Simulation summary

Zn3CuS4 (P-43m) (+2% uniaxial strain along [111]) was studied in HSE06 hybrid DFT, where its calculated VBM–CBM gap equals 0.00 eV.